Simulation summary

HSE06 on r²SCAN geometries predicts that an In atom (bonded to 6 O at 2.04 to 2.25 Å) in In-Ga-O in the amorphous phase (In:Ga at. ratio 2:1) (defect-free, quenched sample 5) (remark: such values missed their lab check, which had only other elements; a learned potential made the glass) has a quadrupole coupling constant C_Q of ¹¹⁵In of 210 MHz.